With optPBE-vdW, we obtain for LiPS (space group P21/m) an energy of formation of -0.77 eV/atom.
With N12, we obtain for CsK2In2I5 (space group C2/m, monoclinic) an energy of formation of -1.00 eV/atom.
Calculations on ordered Hg0.5Zn0.5Te (space group P3m1, trigonal) with HSE yield an energy of formation of -0.42 eV/atom.
Calculations on Cd3S2Se (space group Imm2, orthorhombic) with SCAN (remark: doubtful: it includes the strain energy of another functional's geometry) yield an energy of formation of -0.74 eV/atom.
Calculations on BaAu2O4 (space group I4_1/a, tetragonal) with r²SCAN yield an energy of formation of -1.22 eV/atom.
With rMS-RPBEl, we obtain for ordered Hf0.5Ti0.5MoN2 (space group P2/m, monoclinic) (remark: doubtful: it includes the strain energy of another functional's geometry) an energy of formation of -0.78 eV/atom.
Calculations on CuInGe2O6 (space group R3, rhombohedral) with SCAN+rVV10 (remark: doubtful: it includes the strain energy of another functional's geometry) yield an energy of formation of -1.53 eV/atom.
With GGA-PBEsol, we obtain for In3Al2GaN6 (space group C2/m, monoclinic) (remark: doubtful) an energy of formation of -0.28 eV/atom.
With r²SCAN, we obtain for Li2RaSiS4 (space group I-42m, tetragonal) an energy of formation of -1.58 eV/atom.
With r²SCAN, we obtain for BaWF6 (space group Fm-3m, cubic) an energy of formation of -3.05 eV/atom.
Calculations on CdZn5S4Te2 (space group Cm) with PET-MAD-S 1.6 (machine-learned potential) yield an energy of formation of -0.80 eV/atom.
With r²SCAN, we obtain for Ti2InN (space group R3m) an energy of formation of -1.19 eV/atom.
Calculations on IrPtGe4 (space group P4/mmm, tetragonal) with SCAN (remark: doubtful: it includes the strain energy of another functional's geometry) yield an energy of formation of -0.45 eV/atom.
With HSE, we obtain for InGa4AsN3Sb (space group Cm, monoclinic) (remark: doubtful: it includes the strain energy of another functional's geometry) an energy of formation of -0.05 eV/atom.
With PET-OMat-S (machine-learned potential), we obtain for Ca2Ag (space group I4/mcm, tetragonal) an energy of formation of -0.25 eV/atom.
Calculations on In2SbS (space group P4/mmm) with HSE yield an energy of formation of -0.25 eV/atom.
With BEEF-vdW, we obtain for Nb4C3 (space group R3m, rhombohedral) (remark: doubtful: it includes the strain energy of another functional's geometry) an energy of formation of -0.55 eV/atom.
With r2SCAN+rVV10, we obtain for ordered Si0.25Ge0.75 (space group R-3m, rhombohedral) an energy of formation of 0.01 eV/atom.
With GGA-PBEsol, we obtain for ZrSnS3Se (space group C2/m, monoclinic) an energy of formation of -0.89 eV/atom.
With r²SCAN, we obtain for CuZrGe (space group I4/mmm, tetragonal) an energy of formation of -0.65 eV/atom.
With GGA-PBEsol, we obtain for PdPt5 (space group C2/m) an energy of formation of -0.02 eV/atom.
Calculations on Y2HfIn2 (space group Immm, orthorhombic) with TM (remark: doubtful: it includes the strain energy of another functional's geometry) yield an energy of formation of -0.28 eV/atom.
Calculations on AgIn2 (space group P4/mmm, tetragonal) with r²SCAN yield an energy of formation of -0.05 eV/atom.
Calculations on ReAlPb (space group P4/nmm, tetragonal) with vdW-DF3-opt1 (remark: doubtful: it includes the strain energy of another functional's geometry) yield an energy of formation of 0.24 eV/atom.
Calculations on HfSn4S3Se7 (space group P3m1, trigonal) with r2SCAN+D3(BJ) yield an energy of formation of -0.70 eV/atom.
With SCAN, we obtain for WPt3 (space group Pmmm) (remark: doubtful: it includes the strain energy of another functional's geometry) an energy of formation of -0.29 eV/atom.
With GGA-PBEsol, we obtain for LiYAuTl (space group F-43m) an energy of formation of -0.57 eV/atom.
With DFT-LDA, we obtain for Zn3BN3 (space group P4/mmm, tetragonal) an energy of formation of -0.22 eV/atom.
Calculations on BaSrCdF6 (space group Imm2) with vdW-DF2 yield an energy of formation of -3.76 eV/atom.
With GGA-PBEsol, we obtain for AuCNS (space group R3m, rhombohedral) an energy of formation of 0.45 eV/atom.
With PET-OMAD-S (machine-learned potential), we obtain for Ag2ZnGeSe2S2 (space group C2, monoclinic) an energy of formation of -0.32 eV/atom.
Calculations on lithium orthoantimonate (space group P-43n, cubic) with TM yield an energy of formation of -1.79 eV/atom.